Calculations on Ba4Ta2O9(10-10) covered by Mg(10-10), lattice match 4 with r2SCAN+rVV10 yield a shortest distance across the interface of 2.07 Å and an interface dipole of 2.84 eV. With r2SCAN+rVV10, we obtain for SrTiO3(110) covered by InSb(110), lattice match 2 a work of separation W_sep of 0.400 J m⁻², a shortest distance across the interface of 2.04 Å and an interface dipole of -0.118 eV. With r2SCAN+rVV10, we obtain for BaSb2O6(10-12) covered by Ni2In3(10-10) (remark: this method failed a lab check: work of separation) a work of separation W_sep of 1.41 J m⁻². Calculations on Pa-3 MgTe2(110) on R3m BaTiO3(11-20), fit 2 with r2SCAN+rVV10 yield a work of separation W_sep of 0.949 J m⁻², a shortest distance across the interface of 1.93 Å and an interface dipole of 1.02 eV.